{"formula": "B2 CoFe", "sg": "Pm-3m", "xc": "DFT (PBE)", "near-Fermi-level density of states (DOS, window half-width ≈ 0.2 eV) [states/eV per atom]": 0.719, "average band velocity magnitude at E_F [10⁵ m/s]": 3.431, "spin polarisation near the Fermi level [%]": -61.63, "maximum site-projected spin moment [μB]": 2.769, "relative energy vs. the Cmmm polymorph [meV atom⁻¹]": -48.08, "observed": "ordered moment 3 μB (CuZn type, for Fe, ordered state)"}
{"formula": "MgZr2N3Cl", "sg": "P4/mmm", "xc": "optB86b-vdW", "remark": "doubtful", "near-Fermi-level density of states (DOS, window half-width ≈ 0.2 eV) [states/eV per atom]": 0.125}
{"formula": "Pt2Ni2Ga3Al3", "sg": "Pm", "case": "+3% biaxial strain in the (001) plane, other dimensions held", "xc": "DFT-LDA", "near-Fermi-level density of states (DOS, window half-width ≈ 0.2 eV) [states/eV per atom]": 0.241}
{"formula": "FeCo2Ni", "sg": "C2/m", "xc": "r²SCAN+rVV10", "near-Fermi-level density of states (DOS, window half-width ≈ 0.2 eV) [states/eV per atom]": 0.763, "average band velocity magnitude at E_F [10⁵ m/s]": 3.491, "spin polarisation near the Fermi level [%]": -66.31, "maximum site-projected spin moment [μB]": 2.881}
{"formula": "Ti2PBr", "sg": "P-6m2", "case": "+1% biaxial strain in the (0001) plane", "xc": "DFT-LDA", "near-Fermi-level density of states (DOS, window half-width ≈ 0.2 eV) [states/eV per atom]": 0.718, "average band velocity magnitude at E_F [10⁵ m/s]": 2.064}
{"formula": "LaScIn6", "sg": "P4/mmm", "case": "+1.2% biaxial strain in the (001) plane", "xc": "DFT (PBE)", "remark": "doubtful", "near-Fermi-level density of states (DOS, window half-width ≈ 0.2 eV) [states/eV per atom]": 0.478}
{"formula": "HfCoB2", "sg": "I-4m2", "xc": "r2SCAN meta-GGA", "near-Fermi-level density of states (DOS, window half-width ≈ 0.2 eV) [states/eV per atom]": 0.674}
{"formula": "antiperovskite Sc3InN", "sg": "Pm-3m", "case": "-3% biaxial strain in the (001) plane", "xc": "DFT (PBEsol)", "near-Fermi-level density of states (DOS, window half-width ≈ 0.2 eV) [states/eV per atom]": 0.439, "strain energy E_s [meV atom⁻¹]": 27.97, "average in-plane normal stress (+ tensile, − compressive) [GPa]": -9.215}
{"formula": "Sr2ZrNbO6", "sg": "P4/mmm", "xc": "DFT-LDA", "near-Fermi-level density of states (DOS, window half-width ≈ 0.2 eV) [states/eV per atom]": 0.192}
{"formula": "GaVGe2", "sg": "R3m", "case": "at 2 GPa", "xc": "DFT-LDA", "near-Fermi-level density of states (DOS, window half-width ≈ 0.2 eV) [states/eV per atom]": 0.668, "average band velocity magnitude at E_F [10⁵ m/s]": 4.406}
{"formula": "CsCl-type iron rhodium", "xc": "DFT (PBE)", "near-Fermi-level density of states (DOS, window half-width ≈ 0.2 eV) [states/eV per atom]": 1.032, "average band velocity magnitude at E_F [10⁵ m/s]": 2.979, "spin polarisation near the Fermi level [%]": -80.44, "maximum site-projected spin moment [μB]": 3.163, "observed": "ordered moment 3.2 μB (CsCl type, for Fe, ferromagnetic phase, neutron diffraction)"}
{"formula": "Ti2Rh", "sg": "I4/mcm", "case": "on the lattice of Zr2Rh", "xc": "DFT (PBEsol)", "near-Fermi-level density of states (DOS, window half-width ≈ 0.2 eV) [states/eV per atom]": 1.599}
{"formula": "ScAg2Mg", "sg": "Fm-3m", "case": "-1.2% biaxial strain in the (110) plane", "xc": "WC", "near-Fermi-level density of states (DOS, window half-width ≈ 0.2 eV) [states/eV per atom]": 0.663, "average band velocity magnitude at E_F [10⁵ m/s]": 5.192}
{"formula": "B11 TiAg", "case": "+1.5% biaxial strain in the (001) plane", "xc": "DFT (PBE)", "near-Fermi-level density of states (DOS, window half-width ≈ 0.2 eV) [states/eV per atom]": 0.452, "strain energy E_s [meV atom⁻¹]": 3.046, "average in-plane normal stress (+ tensile, − compressive) [GPa]": 1.972}
{"formula": "CuGe2SnO5", "sg": "P3m1", "xc": "DFT-LDA", "near-Fermi-level density of states (DOS, window half-width ≈ 0.2 eV) [states/eV per atom]": 0.261}
{"formula": "WMoRhCo", "sg": "Pmmm", "case": "at 7.5 GPa", "xc": "r2SCAN meta-GGA", "near-Fermi-level density of states (DOS, window half-width ≈ 0.2 eV) [states/eV per atom]": 0.495, "average band velocity magnitude at E_F [10⁵ m/s]": 6.431}